{"compound": "hydroxylated (-111) surface of monoclinic HfO2 with 2.3 terminal and 2.3 bridging OH groups per nm²", "system": "surface Hf atom (bonded to 6 O, and to Cl of the adsorbate; 1.6 Å below the adsorbate-free surface's top heavy atom; one of 2 alike) beside reacted SOCl2 (split into ClOS (on Hf and O) and Cl (on Hf)), 0.76 nm⁻² coverage", "method": "r²SCAN+rVV10", "remark": "other products may be lower", "shortest Hf–O bond length [Å]": 2.05, "max. Hf-O bond distance [Å]": 2.21, "r(Hf_surf–Cl_ads) [Å]": 2.72}